Computed values

* hexagonal IrCu₇₂Si₂₃ (P-6m2, no. 187): DFT-r2SCAN magnetic moment 0.00 Bohr magnetons per atom
* Zr5C3N2 (R-3m): DFT-r2SCAN magnetic moment 0.00 Bohr magnetons per atom
* Ge4As2Te7 (R-3m): r2SCAN+rVV10 magnetic moment 0.00 Bohr magnetons per atom
* L21 Ni₂VAl: DFT-r2SCAN magnetic moment 0.00 Bohr magnetons per atom
* monoclinic Cu₂Ge₃O₈ (C2/m, no. 12): r2SCAN+U magnetic moment 0.00 Bohr magnetons per atom
* tetragonal Pd₄CuGaP (P4/mmm, no. 123): DFT-r2SCAN magnetic moment 0.00 Bohr magnetons per atom
* orthorhombic OsAl₆ (Cmcm, no. 63): DFT-r2SCAN magnetic moment 0.00 Bohr magnetons per atom
* hexagonal CaRh₆GeAs₃ (P-6m2, no. 187): DFT-r2SCAN magnetic moment 0.00 Bohr magnetons per atom
* CaLaGa3OS6 (P21): DFT-r2SCAN magnetic moment 0.00 Bohr magnetons per atom
* α-gallium oxyhydroxide: r2SCAN+rVV10 magnetic moment 0.00 Bohr magnetons per atom
* tetragonal W₃B₂ (P4/mbm, no. 127): DFT (LDA) magnetic moment 0.00 Bohr magnetons per atom
* triclinic MnSi₈As₇S₈ (P1, no. 1): r2SCAN+rVV10 (remark: the magnetic order is undecided) magnetic moment 0.17 Bohr magnetons per atom
* hexagonal Sc₂GaTe (P6₃/mmc, no. 194): DFT-r2SCAN magnetic moment 0.00 Bohr magnetons per atom
* Ti3O(CO3)5 (P1): r2SCANh magnetic moment 0.00 Bohr magnetons per atom
* Ca2OsAl3 (P63/mmc): DFT-r2SCAN magnetic moment 0.00 Bohr magnetons per atom
* rhombohedral strontium cyanate (R3c, no. 161): DFT-r2SCAN magnetic moment 0.00 Bohr magnetons per atom
* La15YCu16O48 (Cm): r2SCAN+U magnetic moment 0.00 Bohr magnetons per atom
* orthorhombic Mg₃Pd₃Au₂ (Pmmm, no. 47): DFT-r2SCAN magnetic moment 0.00 Bohr magnetons per atom
* tetragonal UNiAs₂ (P4/nmm, no. 129): DFT-r2SCAN magnetic moment 0.00 Bohr magnetons per atom
* orthorhombic TaNb₂W₂ (Cmcm, no. 63): DFT-PBEsol magnetic moment 0.00 Bohr magnetons per atom
* BiInS3 (P21/m): r2SCAN+rVV10 magnetic moment 0.00 Bohr magnetons per atom
* monoclinic AgRuF₇ (P2₁/c, no. 14): r2SCAN+rVV10 magnetic moment 0.00 Bohr magnetons per atom
* cubic Cu₇Au (Fm-3m, no. 225): r2SCAN+rVV10 magnetic moment 0.00 Bohr magnetons per atom
* monoclinic SrZn(SO₃)₂ (P2₁/c, no. 14): DFT-r2SCAN magnetic moment 0.00 Bohr magnetons per atom